Computed values

OFR2 run on CaMg2Pd9 (P4/mmm) finished: density of states within about 0.4 eV of the Fermi level = 0.824 states/eV per atom
PBEsol run on NbPt8 (I4/mmm) finished: formation energy = -0.40 eV per atom